Calculated properties

Compound; Symmetry; Functional; Remark; Formation energy referenced to the I4/mmm phases of HfV2In4 and HfV2Al4 [meV/atom]
HfV2Al2In2; Imm2; LAK; doubtful: it includes the strain energy of another functional's geometry; 52.46